Simulation summary

1. In<sub>2</sub>PdSr<sub>2</sub>, (001) film, thickness ≈ 11 Å, indices referred to the ordered cell, Sn substituted for the outermost In: TASK density of electronic states g(E) within roughly 0.2 eV on either side of the Fermi level 0.405 states/eV per atom
2. MnSe2O5 (C2/c), neutral Se interstitial, 32-atom cell: r²SCAN calculated widest band gap in the vicinity of the Fermi level 1.190 eV, calculated energy separation between the highest filled and lowest empty states 1.190 eV
3. Cd<sub>3</sub>Se<sub>2</sub>Te (Fdd2), P<sub>Se</sub> (site 2 of 3), 1 in every 8 substituted: GGA-PBEsol ΔE<sub>sub</sub> 1.86 eV
4. ScCu2Al (Fm-3m), (110) surface, 6.5 Å film: GGA-PBEsol electron work function 4.00 eV
5. ZnCuMg<sub>4</sub>, (100) film, roughly 13 Å in thickness, outermost Mg sites occupied by In: r²SCAN electron work function 4.24 eV
6. Sn<sub>3</sub>Ti<sub>2</sub>S<sub>6</sub>Se<sub>4</sub> (P3m1), As<sub>Se</sub> (site 1 of 4), 1 in every 12 substituted: r2SCAN+SOC (remark: doubtful: it includes the strain energy of another functional's geometry) ΔE<sub>sub</sub> 1.69 eV
7. CaBa<sub>5</sub> (P4/mmm): r²SCAN density of electronic states g(E) within roughly 0.2 eV on either side of the Fermi level 1.269 states/eV per atom
8. (110) CuFe<sub>2</sub>Zr<sub>3</sub> surface (P4/mmm), d<sub>slab</sub> = 4.4 Å: HSE (remark: doubtful: it includes the strain energy of another functional's geometry) specific surface energy 1.96 J m-2
9. (110) CoRuY<sub>2</sub> surface (Fm-3m), d<sub>slab</sub> = 9.4 Å: GGA-PBEsol magnetization M 0.20 μB per atom
10. Bi<sub>4</sub>Pd<sub>4</sub>Te<sub>3</sub>Se (R3): optB88-vdW ΔE<sub>f</sub> -0.28 eV atom⁻¹
11. hexagonal GeSb<sub>4</sub>Te<sub>7</sub> (P-3m1), Rh<sub>Sb</sub> (site 1 of 2), 1 in every 12 substituted: GGA-PBEsol (remark: doubtful: it includes the strain energy of another functional's geometry) ΔE<sub>sub</sub> 0.31 eV
12. Pt<sub>23</sub>PdTe<sub>12</sub> (Cm): r2SCAN+SOC density of electronic states g(E) within roughly 0.4 eV on either side of the Fermi level 0.446 states/eV per atom